aqueous Si-N bond scission in Si(OH)3-NHSi(NH2)3 (a cluster representing silicon nitride) by HF in the presence of H3O⁺, microsolvated by 3 additional H2O, c(preassociated etchant) = 1 mol/L, associative path by ωB97M-V/SMD//B3LYP-D4 (remark: this method missed its lab check) → electronic energy change on forming the reactant complex from the isolated reactants -120.7 kJ/mol, electronic energy of TS1 (Si–F bond formation) relative to the isolated reactants -97.2 kJ/mol, electronic energy of INT1 (adduct) relative to the isolated reactants -122.8 kJ/mol, electronic energy of TS2 (H transfer) relative to the separated reactants -84.0 kJ/mol, Eel(INT2, adduct) − Eel(separated reactants) -147.0 kJ/mol, ΔEel of the Si–N bond-breaking transition state TS3 vs. separated reactants -129.5 kJ/mol